MgZnO2 (space group R-3m), neutral Mg vacancy, 28-atom cell, from the pure elements
functional: SevenNet-0 (machine-learned potential)
E_f: 6.47 eV

Mg2SnSiN4 (space group I-4), neutral Si monovacancy, 40-atom cell, from the pure elements
functional: DFT (PBEsol)
remark: doubtful: it includes the strain energy of another functional's geometry
E_f: 11.85 eV

InGaNAs (space group R3m), neutral As antisite on the In site, 28-atom cell, from the pure elements
functional: DFT (r2SCAN)
remark: doubtful: it includes the strain energy of another functional's geometry
E_f: 2.64 eV

AgAl6 (space group C2/m), neutral Ag antisite on the Al site (next to 2 Ag and 10 Al), 28-atom cell, Al-rich
functional: DFT (PBEsol)
E_f: -0.11 eV